Formula, Symmetry, System, Method, Remark, Result
AuLa3S6, P-1, -3.6% biaxial strain parallel to (001), HSE, -, cell volume per atom 25.2 Å³ per atom
RbSTl, P3m1, -, rSCAN, doubtful: it includes the strain energy of another functional's geometry, heat of formation -0.84 eV atom⁻¹
Cu4Nb, I4/m, -, TM, -, heat of formation 0.12 eV atom⁻¹
Mg2O3Zn, P4_2/mmc, -, r2SCANh, -, calculated minimum direct band gap 3.357 eV